First-principles data

Crystal  Symmetry  Theory  Remark  Formation energy [eV per atom]
FePt$_{3}$Ni$_{3}$  R3m  BEEF-vdW  doubtful: it includes the strain energy of another functional's geometry  0.01
InSbTe3  P3m1  r2SCAN+SOC  doubtful: it includes the strain energy of another functional's geometry  -0.25
NaPbCoH$_{6}$  F$\bar{4}$3m  MACE-MPA-0 (machine-learned potential)  -  -0.07
Nb3Co8Pt  P3m1  DFT-r2SCAN  -  -0.17
SrCuSb  P6$_{3}$/mmc  DFT-r2SCAN  -  -0.84
Cd$_{5}$HgSSe$_{5}$  R3  DFT-PBEsol  -  -0.50
RhIn2  Pnma  PET-OMat-S (machine-learned potential)  doubtful: it relaxed to a cell whose proportions differ from the given one's by over 8%  -0.30
V$_{4}$SnC$_{2}$Se  P$\bar{6}$m2  WC  doubtful: it includes the strain energy of another functional's geometry  -0.52
BeAu$_{2}$SiTeSe$_{3}$  P1  BEEF-vdW  doubtful: it includes the strain energy of another functional's geometry  -0.17
BaMgZn$_{2}$  R3m  RPA@r2SCAN  -  -0.13
BaAg$_{2}$SiSe$_{2}$Te$_{2}$  Fmm2  DFT (LDA)  doubtful: it includes the strain energy of another functional's geometry  -0.57
TiCo$_{2}$Si$_{6}$  P$\bar{3}$m1  OFR2  -  -0.41
Y$_{3}$NiZn$_{2}$Al$_{3}$  P$\bar{6}$2m  LAK  doubtful: it includes the strain energy of another functional's geometry  -0.54
CsTlMg$_{2}$Sb$_{2}$  P$\bar{3}$m1  DFT-PBEsol  -  -0.40
Rb$_{4}$BeAsP  R3m  WC  -  -0.36
CrCo$_{7}$  P$\bar{6}$m2  DFT-PBEsol  doubtful  0.01